Simulation summary

Formula; Space group; Case; Method; Remark; A_iso(⁶⁹Ga) [MHz]; ⁶⁹Ga anisotropic hyperfine parameter b (A∥ = a + 2b) [MHz]
wurtzite GaN; P63mc; interstitial Ti, charge +1, spin 3/2, about C3v symmetry, nucleus: Ga with 4 N at 1.84 to 2.05 Å and 1 Ti at 2.34 Å, 2.34 Å from the atom with the most spin, mean of 3 alike; PBEsol on HSE06 geometries; "the ground state is unsure; the isotropic part lacks core polarization"; 83.7; 5.87